{"compound": "glassy InGaZnO₄", "system": "O atom (bonded to 3 In and 1 Ga; 2.81 Å from the defect) at an O vacancy holding one H (charge -1; as H on metal; the missing O was bonded to 2 Ga and 1 Zn; nearest metals Ga at 1.9 Å, Zn at 2.5 Å, Ga at 2.9 Å, Ga at 3.1 Å and In at 3.6 Å)", "method": "r2SCAN", "remark": "such values missed their lab check; a learned potential made the glass; metals trap two of the electrons, and in HSE06 such forms are almost never as stable as charge +1; includes a lasting rearrangement of the glass", "quadrupole coupling C_Q of ¹⁷O [MHz]": -2.68, "field-gradient asymmetry η": 0.59}